{"formula": "K2HgTe2", "sg": "C2/m", "case": "(001) surface, 8.4 Å film", "xc": "MS-PBEl", "electron affinity (EA) [eV]": 1.78}
{"formula": "As1 S2 Sb2", "sg": "C2/m, No. 12", "case": "2D sheet, layer number N = 1", "xc": "rVV10", "electron affinity (EA) [eV]": 3.68}